We ran r2SCAN meta-GGA on an O atom (bonded to 1 Ga and 2 Zn; 2.84 Å from the defect) at interstitial H (charge -1; as H on metal; nearest metals Ga at 1.6 Å, In at 2.1 Å, In at 2.7 Å, Zn at 3.3 Å and In at 3.4 Å) in amorphous InGaZnO4 (remark: such values missed their lab check; a learned potential made the glass; usually not the lowest form at this charge) and found that its nuclear quadrupole coupling constant C_Q of ¹⁷O is 5.36 MHz and its EFG asymmetry parameter η is 0.25.

When the point defect Zn_Al in gallium aluminum nitride (GaAl7N8) (space group Cm) (alloy with ordered site occupancy, 2a crystallographic site with 4 adjacent nitrogen atoms, 1.90 Å away on average) is calculated with DD-RSH-CAM, the nearest-neighbour Zn–N distance, charge state +1 is 1.91 Å, the magnitude of the Zn displacement from its lattice site for defect charge +1 is 0.13 Å, the nearest-neighbour Zn–N distance, charge state 0 is 1.97 Å, the magnitude of the Zn displacement from its lattice site for defect charge 0 is 0.17 Å, the nearest-neighbour Zn–N distance, charge state -1 is 2.03 Å and the magnitude of the Zn displacement from its lattice site for defect charge -1 is 0.01 Å.

We ran LAK on half-Heusler HfRuSb (r2SCAN-optimized geometry) and found that its ballistic-limit conductance per cross-sectional area, current crossing the (001) plane is 0.722 ×10¹⁵ S/m², its ballistic-limit conductance per cross-sectional area, current crossing the (110) plane is 0.702 ×10¹⁵ S/m² and its ballistic-limit conductance per cross-sectional area, current crossing the (111) plane is 0.695 ×10¹⁵ S/m².

When a free-standing (100) film of 6 cation layers cut from polar orthorhombic (Pca21) ZrO2 (polar axis c, 1×2 cell, bare, doped with 1 Ti for Zr per 51 Å² cell, dopants in the second cation layer) is calculated with r2SCAN+rVV10 (remark: not checked against measurements; the doped film is only metastable), the average effective coordination number of Ti is 4.1, the average Ti bond length is 1.873 Å, the avg. Ti partial charge (Bader) is 2.29 e and the average bond vector change in regions remote from the dopants is 0.03 Å.

We ran HSE06-D3(BJ)//r2SCAN+rVV10 on the reaction Si-H* + Ir(acac)3 → Si-Ir(acac)2* + Hacac (ligand exchange on a hydrogen-ended surface) on Si(100)-(2×1), with one H on each dimer atom (1.18 nm² cell) (remark: not checked against measurements; a structure isn't fully relaxed; crowded by its periodic images) and found that its apparent activation energy (TS relative to the separated reactants) is 1.07 eV.

We ran HSE06 ΔSCF on r2SCAN geometries on interstitial As in zinc-blende GaAs (space group F-43m) (charge +1, atom: Ga with 3 As at 2.30 to 2.37 Å, 2.3 Å from the defect) (remark: such values missed their lab check, which had only other elements; one k-point can split like atoms by about 0.3 eV) and found that its Ga 2p core-level shift relative to the perfect crystal is 0.51 eV.

We ran RPBE//r2SCAN+rVV10 on the removal of one surface atom as TiF4(g) on rearranged surface-fluorinated rutile TiO2(110) slab (terminal F_t and bridging F_br) with HF adsorbed at an areal density of 0.9 nm⁻² (1.15 nm² supercell) (remark: not checked against measurements; an upper bound; sensitive to the slab's thickness) and found that its ΔE_removal at the most favorable site found, with any ligands drawn from the surface is 0.18 eV.

When L12 Pt3Zn (space group Pm-3m) (r2SCAN-optimized geometry) is calculated with LAK + Boltzmann transport with a constant mean free path (remark: the same calculation in r2SCAN missed its lab check), the Hall carrier density at 295 K from the absolute value of the average Hall coefficient is 9.42 ×10²² cm⁻³ and the Hall mobility per nm of mean free path at 295 K is 1.00 cm²/(V s).

We ran r2SCAN-D4//PBE0-D3(BJ) on the gas-phase reaction As(OiPr)3 + NH3 → As(NH2)(OiPr)2 + iPrOH (remark: not checked against measurements; the barrier from the reactants' complex may be much higher) and found that its ΔH‡ (298 K), one step, relative to separated reactants is 87.3 kJ/mol.

We ran r2SCAN ΔSCF on r2SCAN+rVV10 geometries on a surface Ru atom (bonded to 9 Ru, and to Si of the adsorbate; 1.2 Å below the adsorbate-free surface's top heavy atom) beside intact adsorbed SiCl2 on Ru(0001)-(2×2) with 0.25 ML of O in hcp sites (at a coverage of 0.99/nm²) (remark: its lab check passed, but had no case like this; a bond of the surface opens) and found that its Fermi-referenced Ru 3d5/2 XPS binding energy calibrated to a single measured peak is 279.72 eV, its Ru 3d5/2 CLS relative to the substrate component is -0.27 eV, its initial-state part of BE(Ru 3d5/2) − BE(substrate Ru 3d5/2) is -0.36 eV and its screening component of the substrate-referenced ruthenium 3d5/2 binding-energy shift is 0.09 eV.

We ran HSE06 hybrid DFT on Fe on Zr's site in monoclinic ZrO2 (space group P21/c) (charge -1, spin 5/2, about C1 symmetry, nucleus: O with 1 Fe at 1.97 Å and 2 Zr at 2.07 to 2.14 Å, 1.97 Å from the atom with the most spin) and found that its p-orbital spin population in the atom's PAW sphere is 0.113 electrons.

We ran harmonic transition-state theory on rev-vdW-DF2 on CHCHCHCH(CH)O(a) → CHCHCHCH(C)O(a) + H(a) on the Mo(111) facet (remark: this method missed its lab check on barriers) and found that its base-10 logarithm of the forward reaction rate constant in s⁻¹ at 200 °C is 11.4, its base-10 logarithm of the forward reaction rate constant in s⁻¹ at 300 °C is 11.7, its base-10 logarithm of the forward reaction rate constant in s⁻¹ at 400 °C is 11.9 and its 300 °C reverse rate constant per site at unit coverages, log10(k/s⁻¹) is 5.1.

We ran HSE06 ΔSCF on r2SCAN+rVV10 geometries on a surface Mg atom (bonded to 5 O, and to N of the adsorbate; level with the adsorbate-free surface's top heavy atom) beside reacted trisilylamine (rearranged) on clean MgO(100) surface (at a coverage of 0.71/nm²) (remark: its lab check passed, but had no case like this; other products may be lower) and found that its Mg 2p3/2 CLS relative to the substrate component is 0.34 eV.

When CF2 adsorbed on bare bixbyite In2O3(111) (coverage 0.56 per nm², intact) is calculated with RPBE-D3//r2SCAN+rVV10 (remark: not checked against measurements; electrons probably enter the slab's conduction band, so it's sensitive to the cell and method; a lower structure may have been missed; a bond of the surface opens), the adsorption energy, defined as E(adsorbate/surface) − E(surface) − E(free adsorbate) is -2.74 eV.

We ran a collision-limit estimate on ωB97M-V//PBE0-D3(BJ) on the gas-phase reaction [AlH2(OiPr)]2 → 2 AlH2(OiPr) (remark: not checked against measurements) and found that its log₁₀ of the upper-bound high-pressure-limit rate coefficient in s⁻¹ at 200 °C is -7.3, its log₁₀ of the upper-bound high-pressure-limit rate coefficient in s⁻¹ at 300 °C is -2.4 and its log₁₀ of the upper-bound high-pressure-limit rate coefficient in s⁻¹ at 400 °C is 1.0.

When C2H4(ads) → CH2CH(ads) + H(ads) on Rh(111) at a CH precoverage of 4.0 nm⁻² (supercell area of 1.01 nm²) is calculated with RPBE//rev-vdW-DF2 (remark: any barrier to entering the layer is left out), the transition-state energy relative to the gas-phase reactant is 0.22 eV.

When layered hexagonal (held flat) AlN (clamped to the wurtzite phase's (0001) plane at +3% biaxial strain) is calculated with HSE06 on r2SCAN+rVV10 geometries (remark: not checked against measurements), the relative energy (wurtzite film = 0) is 211.9 meV per formula unit.

When the gas-phase reaction Hf(nPr)(OMe)3 → HfH(OMe)3 + propene is calculated with transition-state theory on r2SCAN-D4//PBE0-D3(BJ) (remark: not checked against measurements), the log10 of the HPL rate constant k∞ in s⁻¹ at 200 °C is -1.7, the log10 of the HPL rate constant k∞ in s⁻¹ at 300 °C is 0.9 and the log10 of the HPL rate constant k∞ in s⁻¹ at 400 °C is 2.8.

We ran harmonic transition-state theory on optB88-vdW//rev-vdW-DF2 on the elementary step Ta(NH)Cl2(ad) → TaCl2(ad) + NH(ad) on ε-TaN(10-11) terminated by N atoms (remark: the same calculation in rev-vdW-DF2 missed its lab check on barriers; the saddle has no imaginary mode on a rigid slab; the barrier may be far too high, as the path may not begin at the reactant's lowest pose) and found that its base-10 logarithm of the forward reaction rate constant in s⁻¹ at 200 °C is 2.3, its base-10 logarithm of the forward reaction rate constant in s⁻¹ at 300 °C is 4.1, its base-10 logarithm of the forward reaction rate constant in s⁻¹ at 400 °C is 5.4 and its 300 °C reverse rate constant per site at unit coverages, log10(k/s⁻¹) is 8.0.

When an ordered monolayer of the amine C18H39N (R-NH2 → RNH2*, R = octadecyl) on bare Cu2O(111) (4.84 molecules per nm², 3 per cell) is calculated with optB88-vdW on rev-vdW-DF2 geometries (remark: this kind of calculation missed its lab check; such changes were mostly too negative; a non-stoichiometric surface may be more stable; not every molecule is bonded to the surface; includes a rearrangement of the surface), the change in work function after coating, taken as the vacuum-level step with band bending neglected is -2.56 eV.

We ran PBE0-D3(BJ) on r2SCAN+rVV10 geometries on one triplet O2 molecule in carbon-doped oxide (SiCOH) with one CH3 for every three Si (amorphous Si30C10O55H30 model) (lowest-energy site in one cell, centered 2.65 Å from the nearest atom of the pristine glass, shortest contact O–H 2.66 Å) (remark: not checked against measurements; the glass is a bond-switching model; the search can miss sites where the gas takes an electron or reacts) and found that its energy of solution from the gas phase (negative if energetically favourable) is -0.16 eV.

When the reaction O-AlMe2* + NH2 → O-AlMe(CH2)* + NH3 (hydrogen abstraction by a radical; following O-H* + AlMe3 → O-AlMe2* + CH4; the grafted Al is bonded to one O and one OH of the surface) on α-cristobalite SiO2(101) with a single-silanol surface concentration of 4.9 × 10¹⁴ cm⁻² (cell area 1.63 nm²) is calculated with HSE06-D3(BJ)//r2SCAN+rVV10 (remark: not checked against measurements), the final-state energy with the by-product desorbed, referenced to the isolated reactants is -0.43 eV, the ΔE (separated reactants → adsorbed products, before desorption) is -0.77 eV and the volatile by-product desorption energy is 0.34 eV.

We ran RPBE//r2SCAN+rVV10 on the reaction SiH4(g) → SiH3* + H* (dissociative adsorption) at the two atoms of one dimer (bare Si and bare Si) on adsorbate-free Si0.25Ge0.75(001)-(2×1) with its in-plane lattice constrained to that of Si (−3.0%) (2.36 nm² supercell) (remark: not checked against measurements; one random arrangement of the alloy) and found that its pre-reaction adsorption energy, negative when bound is 0.07 eV and its reaction energy relative to the separated reactants is -1.55 eV.

When a surface O atom (bonded to Hf, and to Hf of the adsorbate; 0.1 Å above the adsorbate-free surface's top heavy atom) beside the adsorbed product of the step (O)2HfCl2* + H2O → (O)2HfCl(OH)* + HCl (earlier: HfCl4 binds at O-H and loses Cl as HCl, then the grafted group loses Cl as HCl to another O-H) on HfO2(-111) (monoclinic, hydroxylated, 2.3 terminal OH nm⁻² + 2.3 bridging OH nm⁻²) (at a coverage of 0.76/nm²) is calculated with r2SCAN on r2SCAN+rVV10 geometries (remark: the product may have lower forms), the Bader effective charge of oxygen in the ground state is -1.22 e and the Bader charge on O in the core-hole state, including the charge of the hole is -0.72 e.